Formula & Space group & Method & Lowest optical phonon frequency at Γ (imaginary shown as negative) [1/cm] \\
\hline
BeCd3Te4 & P3m1 & DFT-PBEsol & 23.28 \\